Computed values

RbNa2LiCl4 [Cmcm] by r²SCAN+rVV10 shifted to the HSE06 gap -> refractive index at long wavelengths 1.59, electronic permittivity 2.52, refractive index at 589 nm 1.60, birefringence at long wavelengths 0.005, birefringence at 589 nm 0.005, Abbe number 51
CsLiSeCl₆ [P312] by r²SCAN+rVV10 shifted to the HSE06 gap -> refractive index at long wavelengths 1.97, electronic permittivity 3.86, refractive index at 589 nm 2.08, birefringence at long wavelengths 0.014, birefringence at 589 nm 0.024, Abbe number 11
Li₂Sc₂Pd₂PbSn [P4̄m2] by r²SCAN shifted to the HSE06 gap+SOC -> refractive index at long wavelengths 4.49, electronic permittivity 20.1, refractive index at 589 nm 4.57, birefringence at long wavelengths 0.009, birefringence at 589 nm 0.032, onset of direct absorption at 1 per μm 0.97 eV
SrIn₂SnCl₆ [R3] by r²SCAN+rVV10 shifted to the HSE06 gap -> refractive index at long wavelengths 2.08, electronic permittivity 4.31, refractive index at 589 nm 2.18, birefringence at long wavelengths 0.073, birefringence at 589 nm 0.121, Abbe number 14